First-principles data

At the r2SCAN with spin–orbit coupling level, CaAgSb in F-43m shows a r2SCAN gap with the coupling of 0.12 eV.
At the r2SCAN meta-GGA level, Y3AuAl3Sn2 in P-62m shows a states at the Fermi level per eV per atom of its element (Y 4d) of 0.70, a states at the Fermi level per eV per atom of its element (Au 5d) of 0.17, a states at the Fermi level per eV per atom of its element (Al 3p) of 0.24, a states at the Fermi level per eV per atom of its element (Sn 5s) of 0.027 and a states at the Fermi level per eV per atom of its element (Sn 5p) of 0.24.